DFT results

Rh2TiSn (I4/mmm) by PBEsol → magnetic moment per atom 0.00 μB/atom
Al8 Cd1 Ga8 Mg6 Mn1 O32 (P1) by r2SCAN (remark: the magnetic order is undecided) → magnetic moment per atom 0.09 μB/atom
Cd1 Ga4 Pt4 Si3 (R3m) by r2SCAN → magnetic moment per atom 0.00 μB/atom
low-temperature monoclinic BaBiO3 (P21/c) by r2SCAN+U → magnetic moment per atom 0.00 μB/atom